{"formula": "trigonal ordered Ga0.375Al0.625N", "sg": "P3m1", "case": "P3m1 order with 12% unlike pairs", "xc": "DFT-r2SCAN", "remark": "doubtful: it includes the strain energy of another functional's geometry", "energy per atom referenced to the P3m1-ordered phase with 38% unlike pairs [meV per atom]": -0.990}
{"formula": "trigonal HfSSe", "sg": "P3m1", "case": "P3m1 order with 50% unlike pairs", "xc": "DFT-r2SCAN", "remark": "doubtful: it includes the strain energy of another functional's geometry", "energy per atom referenced to the P3m1-ordered phase with 38% unlike pairs [meV per atom]": -2.475}